Calculated properties

Calculations on the gas-phase ion-pair formation e⁻ + EtCOMe → CH3C(O)CH2⁺ (rearranged) + CH3⁻ + e⁻ (parent molecule: 2-butanone) with CCSD(T)//ωB97X-D3(BJ) (remark: not checked against measurements) yield a 0 K thermochemical limit for the reaction of 10.26 eV. Calculations on neutral loss of NH2 on electron ionization of gaseous TiCl(NH2)2 (products: TiCl(NH2)⁺ + NH2 + 2 e⁻) with PBE0-D3(BJ)//ωB97X-D3(BJ) (remark: not checked against measurements) yield a 0 K thermochemical limit for the reaction of 11.09 eV. With PBE0-D3(BJ)//ωB97X-D3(BJ), we obtain for the gas-phase ion-pair formation e⁻ + CuCp → Cu⁺ + Cp⁻ + e⁻ (remark: not checked against measurements) a 0 K thermochemical limit for the reaction of 8.40 eV. With r2SCAN-D4//ωB97X-D3(BJ), we obtain for the gas-phase ion-pair formation e⁻ + CF3C≡CF → CF3CC⁺ (rearranged) + F⁻ + e⁻ (parent molecule: tetrafluoropropyne) (remark: not checked against measurements) a 0 K thermochemical limit for the reaction of 12.42 eV. With PBE0-D3(BJ)//ωB97X-D3(BJ), we obtain for dissociative electron attachment to gas-phase CH3CO forming CH3⁻ and CO (parent molecule: acetyl radical) (remark: not checked against measurements) a 0 K thermochemical limit for the reaction of 0.84 eV. With PBE0-D3(BJ)//ωB97X-D3(BJ), we obtain for the gas-phase dissociative ionization e⁻ + TiF3(NMe2) → TiF3 + NMe2⁺ + 2 e⁻ (remark: not checked against measurements; a ground state's spin is unsure; the ion is taken intact, though it has a lower isomer) a 0 K thermochemical limit for the reaction of 11.76 eV. Calculations on the gas-phase dissociative ionization e⁻ + RhCp(C2H4)(CO) → Rh(C2H4)(CO) + Cp⁺ + 2 e⁻ with B2GP-PLYP-D3(BJ)//ωB97X-D3(BJ) (remark: not checked against measurements) yield a 0 K thermochemical limit for the reaction of 12.16 eV. With r2SCAN-D4//ωB97X-D3(BJ), we obtain for the CH2CCl⁻ + H dissociation channel of electron attachment to an isolated C2H3Cl molecule (parent molecule: chloroethylene) (remark: not checked against measurements) a 0 K thermochemical limit for the reaction of 2.88 eV.